crystal  case  theory  remark  result
amorphous InGaZnO4  O atom (bonded to 1 In and 2 Ga; 2.75 Å from the defect) at an O vacancy with one H 2.2 Å away (charge -1; as H on metal; the missing O was bonded to 1 In, 1 Ga and 1 Zn; the metals nearest to the vacant site are In at 1.6 Å, Ga at 1.7 Å, Zn at 2.5 Å, Zn at 2.7 Å and Ga at 3.7 Å)  r2SCAN  not checked against measurements; a learned potential made the glass; metals trap two of the electrons, and in HSE06 such forms are almost never as stable as charge +1; without the cell's charged background, about 0.2 eV higher per unit of positive charge; with the core hole its sign may differ  initial-state contribution to the O 1s binding energy shift from the average over O atoms in the defect-free film -0.10 eV; ΔE_B(O 1s, initial state) with respect to the same site in the defect-free cell -0.13 eV
a-InZnO (In:Zn = 2:1)  O atom (bonded to 2 In and 1 Zn; 2.69 Å from the defect) at an O vacancy with one H 2.5 Å away (charge -1; as H on metal; the missing O was bonded to 4 In; the metals nearest to the vacant site are In at 1.6 Å, In at 1.9 Å, In at 2.4 Å, In at 2.6 Å and Zn at 3.6 Å)  r2SCAN  not checked against measurements; a learned potential made the glass; it may ionize in a larger cell; metals trap two of the electrons, and in HSE06 such forms are almost never as stable as charge +1; without the cell's charged background, about 0.2 eV higher per unit of positive charge; with the core hole its sign may differ  initial-state contribution to the O 1s binding energy shift from the average over O atoms in the defect-free film -0.44 eV; ΔE_B(O 1s, initial state) with respect to the same site in the defect-free cell -0.26 eV
amorphous Ga-Zn oxide (Ga:Zn = 1:1)  O atom (bonded to 2 Ga and 1 Zn; 3.81 Å from the defect) at interstitial H (charge -1; as H on metal; nearest metals Zn at 1.7 Å, Zn at 1.7 Å, Ga at 2.6 Å, Ga at 3.0 Å and Zn at 3.4 Å)  r2SCAN  not checked against measurements; a learned potential made the glass; the structure isn't a minimum in HSE06; usually not the lowest form at this charge; without the cell's charged background, about 0.2 eV higher per unit of positive charge; with the core hole its sign may differ  initial-state contribution to the O 1s binding energy shift from the average over O atoms in the defect-free film -0.09 eV; ΔE_B(O 1s, initial state) with respect to the same site in the defect-free cell 0.05 eV
a-InZnO (In:Zn = 1:5)  O atom (bonded to 2 In and 2 Zn; 2.97 Å from the defect) at an O vacancy holding one H (charge -1; as H on metal; the missing O was bonded to 2 In and 2 Zn; nearest metals Zn at 1.8 Å, In at 2.3 Å, In at 2.4 Å, Zn at 2.7 Å and Zn at 3.6 Å)  r2SCAN  not checked against measurements; a learned potential made the glass; it may ionize in a larger cell; metals trap two of the electrons, and in HSE06 such forms are almost never as stable as charge +1; without the cell's charged background, about 0.2 eV higher per unit of positive charge; with the core hole its sign may differ  initial-state contribution to the O 1s binding energy shift from the average over O atoms in the defect-free film 0.03 eV; ΔE_B(O 1s, initial state) with respect to the same site in the defect-free cell -0.04 eV
a-GaZnO (Ga:Zn = 5:1)  O atom (neighbours Ga at 1.82 Å (which has 4 O), Ga at 1.88 Å (4 O), Zn at 1.99 Å (4 O)), defect-free, quenched sample 3  r2SCAN  not checked against measurements; a learned potential made the glass  initial-state contribution to the O 1s binding energy shift from the average over O atoms in the defect-free film 0.45 eV
amorphous In-Ga oxide (In:Ga = 3:1)  O atom (bonded to 3 In; 3.92 Å from the defect) at interstitial H (charge -1; as H on metal; nearest metals In at 1.8 Å, In at 1.9 Å, In at 2.9 Å, In at 3.2 Å and In at 3.3 Å)  r2SCAN  not checked against measurements; a learned potential made the glass; usually not the lowest form at this charge; without the cell's charged background, about 0.2 eV higher per unit of positive charge; with the core hole its sign may differ  initial-state contribution to the O 1s binding energy shift from the average over O atoms in the defect-free film -0.28 eV; ΔE_B(O 1s, initial state) with respect to the same site in the defect-free cell 0.04 eV
a-GaZnO (Ga:Zn = 1:5)  O atom (bonded to 1 Ga and 2 Zn; 3.14 Å from the defect) at an O vacancy holding one H (charge +1; as H on metal; the missing O was bonded to 1 Ga and 3 Zn; nearest metals Ga at 1.8 Å, Zn at 2.1 Å, Zn at 2.6 Å, Zn at 2.8 Å and Ga at 3.2 Å)  r2SCAN  not checked against measurements; a learned potential made the glass; without the cell's charged background, about 0.2 eV higher per unit of positive charge; with the core hole its sign may differ  initial-state contribution to the O 1s binding energy shift from the average over O atoms in the defect-free film -0.24 eV; ΔE_B(O 1s, initial state) with respect to the same site in the defect-free cell -0.05 eV
amorphous Ga-Zn oxide (Ga:Zn = 2:1)  O atom (bonded to 1 Ga and 2 Zn; 2.99 Å from the defect) at interstitial H (charge +1; as a hydroxyl; nearest metals Ga at 2.3 Å, Zn at 2.4 Å, Ga at 2.5 Å, Ga at 2.5 Å and Zn at 2.6 Å)  r2SCAN  not checked against measurements; a learned potential made the glass; without the cell's charged background, about 0.2 eV higher per unit of positive charge; with the core hole its sign may differ  initial-state contribution to the O 1s binding energy shift from the average over O atoms in the defect-free film -0.46 eV; ΔE_B(O 1s, initial state) with respect to the same site in the defect-free cell 0.13 eV
amorphous InGaZnO_x (In/Ga/Zn molar ratio 2/1/2)  O atom (bonded to 3 In and 1 Ga; 2.81 Å from the defect) at an O vacancy holding one H (charge -1; as H on metal; the missing O was bonded to 2 In and 1 Ga; nearest metals Ga at 1.6 Å, In at 1.6 Å, In at 2.8 Å, Ga at 3.2 Å and Zn at 3.5 Å)  r2SCAN  not checked against measurements; a learned potential made the glass; it may ionize in a larger cell; metals trap two of the electrons, and in HSE06 such forms are almost never as stable as charge +1; without the cell's charged background, about 0.2 eV higher per unit of positive charge; with the core hole its sign may differ  initial-state contribution to the O 1s binding energy shift from the average over O atoms in the defect-free film -0.02 eV; ΔE_B(O 1s, initial state) with respect to the same site in the defect-free cell 0.19 eV
amorphous InGaZnO_x (In/Ga/Zn molar ratio 3/1/1)  O atom (bonded to 3 In; 3.11 Å from the defect) at interstitial H (charge -1; as H on metal; nearest metals Zn at 1.6 Å, In at 2.3 Å, In at 2.6 Å, Zn at 3.7 Å and Ga at 3.7 Å)  r2SCAN  not checked against measurements; a learned potential made the glass; usually not the lowest form at this charge; includes a lasting rearrangement of the glass; without the cell's charged background, about 0.2 eV higher per unit of positive charge; with the core hole its sign may differ  initial-state contribution to the O 1s binding energy shift from the average over O atoms in the defect-free film -0.53 eV; ΔE_B(O 1s, initial state) with respect to the same site in the defect-free cell 0.03 eV
amorphous InGaZnO_x (In/Ga/Zn molar ratio 3/2/1)  O atom (bonded to 3 In and 1 Zn; to 4 In and 1 Zn without the defect; 3.11 Å from the defect) at an O vacancy holding two H (charge +2; as one H on metal and a hydroxyl; the missing O was bonded to 2 In, 1 Ga and 1 Zn; nearest metals Zn at 1.8 Å, Ga at 1.9 Å, In at 2.8 Å, In at 2.8 Å and In at 3.2 Å)  r2SCAN  not checked against measurements; a learned potential made the glass; without the cell's charged background, about 0.2 eV higher per unit of positive charge; with the core hole its sign may differ  initial-state contribution to the O 1s binding energy shift from the average over O atoms in the defect-free film 0.12 eV; ΔE_B(O 1s, initial state) with respect to the same site in the defect-free cell -0.06 eV
a-InGaO (In:Ga = 2:1)  O atom (bonded to 2 In and 1 Ga; 2.92 Å from the defect) at an O vacancy (charge 0; the missing O was bonded to 2 In and 2 Ga; nearest metals Ga at 1.6 Å, Ga at 1.7 Å, In at 2.6 Å, In at 2.8 Å and Ga at 3.4 Å)  r2SCAN  not checked against measurements; a learned potential made the glass; includes a lasting rearrangement of the glass; with the core hole its sign may differ  initial-state contribution to the O 1s binding energy shift from the average over O atoms in the defect-free film -0.25 eV; ΔE_B(O 1s, initial state) with respect to the same site in the defect-free cell 0.01 eV
amorphous InGaZnO_x (In/Ga/Zn molar ratio 1/4/1)  O atom (neighbours Ga at 1.82 Å (which has 4 O), In at 2.17 Å (6 O), Ga at 2.24 Å (5 O); 3.92 Å from the defect) at an O vacancy (charge +2; the missing O was bonded to 2 Ga and 1 Zn; nearest metals Ga at 2.2 Å, Zn at 2.5 Å, Ga at 2.9 Å, Ga at 3.0 Å and Ga at 3.2 Å)  r2SCAN  not checked against measurements; a learned potential made the glass; includes a lasting rearrangement of the glass; without the cell's charged background, about 0.2 eV higher per unit of positive charge; with the core hole its sign may differ  initial-state contribution to the O 1s binding energy shift from the average over O atoms in the defect-free film -0.38 eV; ΔE_B(O 1s, initial state) with respect to the same site in the defect-free cell -0.99 eV
amorphous Ga2O3  O atom (bonded to 3 Ga; 3.49 Å from the defect) at an O vacancy holding two H (charge 0; as two H on metals; the missing O was bonded to 3 Ga; nearest metals Ga at 1.8 Å, Ga at 1.9 Å, Ga at 2.0 Å, Ga at 2.8 Å and Ga at 3.2 Å)  r2SCAN  not checked against measurements; a learned potential made the glass; with the core hole its sign may differ  initial-state contribution to the O 1s binding energy shift from the average over O atoms in the defect-free film 0.59 eV; ΔE_B(O 1s, initial state) with respect to the same site in the defect-free cell 0.14 eV
a-InZnO (In:Zn = 5:1)  O atom (bonded to 1 In and 3 Zn; 3.11 Å from the defect) at an O vacancy (charge 0; the missing O was bonded to 2 In and 1 Zn; nearest metals In at 1.2 Å, In at 2.1 Å, Zn at 2.2 Å, Zn at 3.1 Å and In at 3.4 Å)  r2SCAN  not checked against measurements; a learned potential made the glass; with the core hole its sign may differ  initial-state contribution to the O 1s binding energy shift from the average over O atoms in the defect-free film 0.45 eV; ΔE_B(O 1s, initial state) with respect to the same site in the defect-free cell 0.17 eV
amorphous In-Ga oxide (In:Ga = 1:1)  O atom (bonded to 2 In and 2 Ga; 3.53 Å from the defect) at an O vacancy holding one H (charge +1; as H on metal; the missing O was bonded to 2 In and 2 Ga; nearest metals Ga at 2.1 Å, In at 2.2 Å, Ga at 2.4 Å, In at 2.9 Å and In at 3.4 Å)  r2SCAN  not checked against measurements; a learned potential made the glass; the structure isn't a minimum in HSE06; without the cell's charged background, about 0.2 eV higher per unit of positive charge; with the core hole its sign may differ  initial-state contribution to the O 1s binding energy shift from the average over O atoms in the defect-free film 0.56 eV; ΔE_B(O 1s, initial state) with respect to the same site in the defect-free cell 0.12 eV
amorphous InGaZnO_x (In/Ga/Zn molar ratio 2/3/1)  O atom (bonded to 1 In, 1 Ga and 2 Zn; 3.72 Å from the defect) at an O vacancy holding one H (charge -1; as H on metal; the missing O was bonded to 1 In, 2 Ga and 1 Zn; nearest metals Ga at 1.6 Å, Ga at 1.8 Å, Zn at 2.5 Å, In at 2.8 Å and Ga at 3.3 Å)  r2SCAN  not checked against measurements; a learned potential made the glass; metals trap two of the electrons, and in HSE06 such forms are almost never as stable as charge +1; without the cell's charged background, about 0.2 eV higher per unit of positive charge; with the core hole its sign may differ  initial-state contribution to the O 1s binding energy shift from the average over O atoms in the defect-free film 0.40 eV; ΔE_B(O 1s, initial state) with respect to the same site in the defect-free cell 0.20 eV
a-InGaO (In:Ga = 1:5)  O atom (bonded to 3 Ga; to 1 In and 3 Ga without the defect; 2.58 Å from the defect) at interstitial H (charge -1; as a hydroxyl; nearest metals Ga at 2.3 Å, Ga at 2.6 Å, In at 2.7 Å, Ga at 2.8 Å and Ga at 3.1 Å)  r2SCAN  not checked against measurements; a learned potential made the glass; metals trap two of the electrons, and in HSE06 such forms are almost never as stable as charge +1; without the cell's charged background, about 0.2 eV higher per unit of positive charge; with the core hole its sign may differ  initial-state contribution to the O 1s binding energy shift from the average over O atoms in the defect-free film -0.20 eV; ΔE_B(O 1s, initial state) with respect to the same site in the defect-free cell -0.73 eV
amorphous InGaZnO_x (In/Ga/Zn molar ratio 4/1/1)  O atom (bonded to 4 In; 2.81 Å from the defect) at an O vacancy holding one H (charge -1; as H on metal; the missing O was bonded to 3 In and 1 Zn; nearest metals In at 1.9 Å, Zn at 2.2 Å, In at 2.3 Å, In at 2.5 Å and Ga at 3.2 Å)  r2SCAN  not checked against measurements; a learned potential made the glass; it may ionize in a larger cell; metals trap two of the electrons, and in HSE06 such forms are almost never as stable as charge +1; without the cell's charged background, about 0.2 eV higher per unit of positive charge; with the core hole its sign may differ  initial-state contribution to the O 1s binding energy shift from the average over O atoms in the defect-free film -0.19 eV; ΔE_B(O 1s, initial state) with respect to the same site in the defect-free cell -0.02 eV
a-InZnO (In:Zn = 1:2)  O atom (bonded to 2 In and 2 Zn; 3.42 Å from the defect) at interstitial H (charge -1; as a hydroxyl; nearest metals Zn at 2.5 Å, Zn at 2.6 Å, Zn at 2.6 Å, In at 2.7 Å and In at 2.7 Å)  r2SCAN  not checked against measurements; a learned potential made the glass; it may ionize in a larger cell; metals trap two of the electrons, and in HSE06 such forms are almost never as stable as charge +1; includes a lasting rearrangement of the glass; without the cell's charged background, about 0.2 eV higher per unit of positive charge; with the core hole its sign may differ  initial-state contribution to the O 1s binding energy shift from the average over O atoms in the defect-free film 0.23 eV; ΔE_B(O 1s, initial state) with respect to the same site in the defect-free cell 0.08 eV
amorphous InGaZnO_x (In/Ga/Zn molar ratio 2/1/3)  O atom (bonded to 1 In, 1 Ga and 1 Zn; 3.99 Å from the defect) at two interstitial H from a split H2 (charge 0; as one H on metal and a hydroxyl; the metals nearest to either H are Zn at 1.7 Å, Zn at 1.8 Å, Zn at 2.2 Å, In at 2.6 Å and In at 2.8 Å)  r2SCAN  not checked against measurements; a learned potential made the glass; with the core hole its sign may differ  initial-state contribution to the O 1s binding energy shift from the average over O atoms in the defect-free film -0.23 eV; ΔE_B(O 1s, initial state) with respect to the same site in the defect-free cell 0.00 eV
amorphous In-Ga-Zn oxide (In:Ga:Zn = 1:3:2)  O atom (bonded to 2 Ga and 1 Zn; 3.57 Å from the defect) at interstitial H (charge -1; as a hydroxyl; nearest metals Ga at 2.4 Å, Zn at 2.4 Å, In at 2.7 Å, Ga at 3.0 Å and Ga at 3.0 Å)  r2SCAN  not checked against measurements; a learned potential made the glass; metals trap two of the electrons, and in HSE06 such forms are almost never as stable as charge +1; without the cell's charged background, about 0.2 eV higher per unit of positive charge; with the core hole its sign may differ  initial-state contribution to the O 1s binding energy shift from the average over O atoms in the defect-free film 0.23 eV; ΔE_B(O 1s, initial state) with respect to the same site in the defect-free cell -0.26 eV
amorphous In-Ga-Zn oxide (In:Ga:Zn = 1:2:1)  O atom (bonded to 3 Ga and 1 Zn; to 2 Ga and 1 Zn without the defect; 3.84 Å from the defect) at interstitial H (charge +1; as a hydroxyl; nearest metals Ga at 2.5 Å, Ga at 2.5 Å, Zn at 2.9 Å, In at 3.0 Å and In at 4.0 Å)  r2SCAN  not checked against measurements; a learned potential made the glass; includes a lasting rearrangement of the glass; without the cell's charged background, about 0.2 eV higher per unit of positive charge; with the core hole its sign may differ  initial-state contribution to the O 1s binding energy shift from the average over O atoms in the defect-free film -0.18 eV; ΔE_B(O 1s, initial state) with respect to the same site in the defect-free cell 0.11 eV
amorphous InGaZnO_x (In/Ga/Zn molar ratio 1/3/6)  O atom (bonded to 3 Zn; 3.06 Å from the defect) at an O vacancy (charge +2; the missing O was bonded to 1 In and 3 Zn; nearest metals Zn at 2.0 Å, Zn at 2.0 Å, In at 2.4 Å, Zn at 2.5 Å and Zn at 2.9 Å)  r2SCAN  not checked against measurements; a learned potential made the glass; without the cell's charged background, about 0.2 eV higher per unit of positive charge; with the core hole its sign may differ  initial-state contribution to the O 1s binding energy shift from the average over O atoms in the defect-free film -0.66 eV; ΔE_B(O 1s, initial state) with respect to the same site in the defect-free cell -0.06 eV
a-GaZnO (Ga:Zn = 1:2)  O atom (bonded to 1 Ga and 3 Zn; 2.62 Å from the defect) at an O vacancy holding one H (charge -1; as H on metal; the missing O was bonded to 1 Ga and 3 Zn; nearest metals Zn at 1.7 Å, Ga at 1.9 Å, Zn at 1.9 Å, Zn at 2.0 Å and Zn at 3.5 Å)  r2SCAN  not checked against measurements; a learned potential made the glass; it may ionize in a larger cell; metals trap two of the electrons, and in HSE06 such forms are almost never as stable as charge +1; without the cell's charged background, about 0.2 eV higher per unit of positive charge; with the core hole its sign may differ  initial-state contribution to the O 1s binding energy shift from the average over O atoms in the defect-free film -0.96 eV; ΔE_B(O 1s, initial state) with respect to the same site in the defect-free cell -0.30 eV
amorphous In2O3  O atom (bonded to 3 In; 2.88 Å from the defect) at an O vacancy (charge +2; the missing O was bonded to 4 In; nearest metals In at 2.2 Å, In at 2.6 Å, In at 2.7 Å, In at 2.8 Å and In at 3.6 Å)  r2SCAN  not checked against measurements; a learned potential made the glass; includes a lasting rearrangement of the glass; without the cell's charged background, about 0.2 eV higher per unit of positive charge; with the core hole its sign may differ  initial-state contribution to the O 1s binding energy shift from the average over O atoms in the defect-free film 0.15 eV; ΔE_B(O 1s, initial state) with respect to the same site in the defect-free cell -0.07 eV
a-InGaO (In:Ga = 1:2)  O atom (bonded to 1 In and 2 Ga; 3.50 Å from the defect) at an O vacancy (charge +2; the missing O was bonded to 3 Ga; nearest metals Ga at 2.1 Å, Ga at 2.4 Å, Ga at 2.5 Å, In at 3.2 Å and Ga at 3.3 Å)  r2SCAN  not checked against measurements; a learned potential made the glass; without the cell's charged background, about 0.2 eV higher per unit of positive charge; with the core hole its sign may differ  initial-state contribution to the O 1s binding energy shift from the average over O atoms in the defect-free film 0.23 eV; ΔE_B(O 1s, initial state) with respect to the same site in the defect-free cell -0.06 eV
amorphous InGaZnO_x (In/Ga/Zn molar ratio 1/1/2)  O atom (bonded to 2 In and 2 Zn; 3.02 Å from the defect) at an O vacancy with one H 3.7 Å away (charge -1; as H on metal; the missing O was bonded to 2 Ga and 1 Zn; the metals nearest to the vacant site are Zn at 1.4 Å, In at 1.9 Å, Zn at 2.3 Å, Ga at 3.0 Å and Zn at 3.3 Å)  r2SCAN  not checked against measurements; a learned potential made the glass; metals trap two of the electrons, and in HSE06 such forms are almost never as stable as charge +1; without the cell's charged background, about 0.2 eV higher per unit of positive charge; with the core hole its sign may differ  initial-state contribution to the O 1s binding energy shift from the average over O atoms in the defect-free film -0.37 eV; ΔE_B(O 1s, initial state) with respect to the same site in the defect-free cell -0.07 eV